Calculated properties

Crystal	System	Functional	Remark	O 1s XPS binding energy shift (initial-state approximation) referenced to the mean of all O sites in the defect-free film [eV]	Defect-induced initial-state shift in the O 1s binding energy of the same atom [eV]
underdense amorphous InGaZnO4 of density 5.24 g/cm³	O atom (bonded to 1 In and 2 Ga; 3.96 Å from the defect) at an O vacancy holding one H (charge +1; as H on metal; the missing O was bonded to 1 In, 1 Ga and 1 Zn; nearest metals Zn at 1.8 Å, In at 2.0 Å, Ga at 2.8 Å, Zn at 3.0 Å and Zn at 3.3 Å)	r²SCAN	not checked against measurements; a learned potential made the glass; the structure isn't a minimum in HSE06; without the cell's charged background, about 0.2 eV higher per unit of positive charge; with the core hole its sign may differ	0.42	-0.01